With r2SCAN, we obtain for the neutral Pb vacancy (site 3 of 4) in Pb7SeTe6 (I4/mmm) (28 atoms/cell) an average outward breathing displacement of the defect's nearest neighbours of 0.012 Å and a maximum change in position of a host atom of 0.947 Å. With r2SCAN, we obtain for the neutral Cd vacancy in ordered Mg0.5Cd0.25Zn0.25Se (P3m1) (32 atoms/cell) an average outward breathing displacement of the defect's nearest neighbours of -0.153 Å and a maximum change in position of a host atom of 0.175 Å. With r2SCAN, we obtain for the neutral Sb vacancy in La4SnSb2 (I-42d) (28 atoms/cell) an average outward breathing displacement of the defect's nearest neighbours of 0.044 Å and a maximum change in position of a host atom of 0.108 Å. With r2SCAN, we obtain for the neutral Pd vacancy (next to 2 Ag, 8 Pd and 2 Pt) in PtPd6Ag (P4/mmm) (32 atoms/cell) an average outward breathing displacement of the defect's nearest neighbours of -0.049 Å and a maximum change in position of a host atom of 0.076 Å. With r2SCAN, we obtain for the neutral Al vacancy in ZrTa2AlC2 (P63/mmc) (48 atoms/cell) an average outward breathing displacement of the defect's nearest neighbours of -0.013 Å and a maximum change in position of a host atom of 0.090 Å. Calculations on the neutral S vacancy (site 3 of 8) in ordered Cd0.75Zn0.25S (Pm) (32 atoms/cell) with r2SCAN yield an average outward breathing displacement of the defect's nearest neighbours of -0.081 Å and a maximum change in position of a host atom of 0.687 Å. Calculations on a neutral N vacancy (site 2 of 3) in Hf2Zr3C2N3 (Cm) (30-atom cell) with r2SCAN yield an average outward breathing displacement of the defect's nearest neighbours of 0.075 Å and a maximum change in position of a host atom of 0.086 Å. With PBEsol, we obtain for the neutral Sr vacancy in Ruddlesden-Popper SrGd2Al2O7 (48 atoms/cell) an average outward breathing displacement of the defect's nearest neighbours of 0.058 Å and a maximum change in position of a host atom of 0.070 Å. Calculations on the neutral Ta vacancy (site 2 of 2) in ordered TaW0.5Mo0.5N2 (P2/m) (32 atoms/cell) with r2SCAN yield an average outward breathing displacement of the defect's nearest neighbours of 0.026 Å and a maximum change in position of a host atom of 0.096 Å. With rVV10, we obtain for a neutral P vacancy in AsP (P3m1) (36-atom cell) an average outward breathing displacement of the defect's nearest neighbours of 0.027 Å and a maximum change in position of a host atom of 0.092 Å. Calculations on a neutral Se vacancy (site 4 of 4) in Sn3Ge5Se5Te3 (Cm) (32-atom cell) with r2SCAN+rVV10 yield an average outward breathing displacement of the defect's nearest neighbours of -0.106 Å and a maximum change in position of a host atom of 1.006 Å. With r2SCAN+D3(BJ), we obtain for neutral Se on the Sn site (site 4 of 4) in ordered SnS1.5Se0.25Te0.25 (P3m1) (36 atoms/cell) an average outward breathing displacement of the defect's nearest neighbours of -0.019 Å and a maximum change in position of a host atom of 0.026 Å. Calculations on a neutral I vacancy (1-fold site) in K2MnI5 (I4mm) (32-atom cell) with r2SCAN yield an average outward breathing displacement of the defect's nearest neighbours of 0.165 Å and a maximum change in position of a host atom of 0.261 Å. Calculations on neutral Zr on the Te site (site 4 of 7) in ordered Hf0.25Zr0.75S0.25Te1.75 (P3m1) (48 atoms/cell) with rVV10 yield an average outward breathing displacement of the defect's nearest neighbours of -0.128 Å and a maximum change in position of a host atom of 0.203 Å. With r2SCAN, we obtain for the neutral As vacancy (9-fold site) in ordered K1.5Na0.5CuAs (Pm) (32 atoms/cell) an average outward breathing displacement of the defect's nearest neighbours of -0.064 Å and a maximum change in position of a host atom of 0.440 Å. Calculations on the neutral Se vacancy (next to 2 Ga) in ordered In0.5Ga0.375Al0.125Se (P-42m) (32 atoms/cell) with r2SCAN yield an average outward breathing displacement of the defect's nearest neighbours of -0.249 Å and a maximum change in position of a host atom of 0.307 Å.